Computed values

When ordered Ge0.25Si0.75O2 (space group Immm, orthorhombic) is calculated with optB88-vdW, the effective mass of electrons is 0.42 m0.
When ordered Hf0.5Ti0.5O2 (space group Pnc2, orthorhombic) (-2.4% (001) biaxial strain) is calculated with GGA-PBEsol, the effective mass of electrons is 2.15 m0.
When Cl6NaPb2Rb (space group P4/mmm, tetragonal) is calculated with DFT-LDA, the effective mass of electrons is 0.60 m0.
When BaSrTi2O6 (space group P4mm) is calculated with WC, the effective mass of electrons is 0.60 m0.
We ran r²SCAN on In2GaAlO6 (space group Cm) (-2% biaxial strain in the (001) plane) and found that its effective mass of electrons is 0.26 m0.
When Al3Ga2N6Sc (space group Cm, monoclinic) is calculated with GGA-PBEsol, the effective mass of electrons is 0.28 m0.
When ordered Ga0.375Al0.625As (space group P3m1, trigonal) is calculated with GGA-PBE, the effective mass of electrons is 0.08 m0.
When GeSiO4 (space group Cmmm) is calculated with r²SCAN, the effective mass of electrons is 0.37 m0.
We ran PW91 on AlO4V (space group I-4m2, tetragonal) (remark: doubtful) and found that its effective mass of electrons is 0.42 m0.
We ran rVV10 on ordered SnS0.5Se0.5 (space group Amm2, orthorhombic) (remark: doubtful) and found that its effective mass of electrons is 0.21 m0.
We ran PBE+D3(BJ) on I6PbSi (space group C2, monoclinic) and found that its effective mass of electrons is 0.93 m0.
When M'-LuTaO4 (space group P2/c) is calculated with GGA-PBEsol, the effective mass of electrons is 1.88 m0.
When a two-dimensional (2D) nanosheet of Bi2PbSe4 (uniaxial strain of +3% in the sheet plane, transverse to the shortest primitive vector, no Poisson relaxation) is calculated with GGA-PBEsol, the effective mass of electrons is 0.11 m0.
We ran r2SCAN+rVV10 on O2SnZn (space group P4mm, tetragonal) and found that its effective mass of electrons is 0.52 m0.
When cubic perovskite Br3CaCs (space group Pm-3m, cubic) is calculated with TASK, the effective mass of electrons is 0.82 m0.
We ran PBE+D3(BJ) on ordered Hg0.5Zn0.5S (space group P63mc, hexagonal) (uniaxially strained by +0.75% along [1-100]) and found that its effective mass of electrons is 0.09 m0.
We ran GLLB-SC on Ga2SeS (space group P-6m2) (+1% uniaxial strain along [1-100]) and found that its effective mass of electrons is 0.19 m0.
When CuLiS (space group P63/mmc, hexagonal) ((0001) biaxial strain, ε∥ = +3%, ε⊥ = 0) is calculated with PBE+D3, the effective mass of electrons is 0.14 m0.
We ran r²SCAN on ordered Sc0.6Al0.4N (space group C2/m, monoclinic) (+1.5% (100) biaxial strain) and found that its effective mass of electrons is 0.37 m0.
When CdZnW2O8 (space group P2) (+4.5% shear strain between [001] and [010]) is calculated with GGA-PBEsol (remark: doubtful), the effective mass of electrons is 1.87 m0.
When A-La2O3 (+1.6% (0001) biaxial strain) is calculated with TPSS, the effective mass of electrons is 1.29 m0.
We ran GGA-PBE on CdMgO6Sn2 (space group R3, rhombohedral) (-1% (0001) biaxial strain) and found that its effective mass of electrons is 0.23 m0.
When Mg3B2O6 (space group Pnnm) (-4.5% biaxial strain in the (010) plane, other dimensions held) is calculated with GGA-PBEsol, the effective mass of electrons is 0.46 m0.
When BiGaO3 (space group I4/mcm) is calculated with GGA-PBE, the effective mass of electrons is 0.26 m0.